Crystal  Case  Functional  Remark  Result
atomic Cl adsorbed on Si-terminated C54-TiSi2(111) precovered with 17.6 Ti per nm²  cell cross-section 1.36 nm^2  optB88-vdW//rev-vdW-DF2  the same calculation in rev-vdW-DF2 missed its lab check on clean surfaces; the program warned about an electronic state  adsorption energy (negative if bound) -5.09 eV; change in adsorption energy from the clean surface (positive if weaker) -1.83 eV
AlMe2Cl adsorbed on bare Cu2O(111)  coverage 0.81 per nm², intact  r2SCAN+rVV10  not checked against measurements; counts from the monomer, though the vapour can be largely dimers; the surface is metastable, as it has a lower form; at best metastable, as a reacted form is lower in r2SCAN+rVV10  adsorption energy (negative if bound) -2.81 eV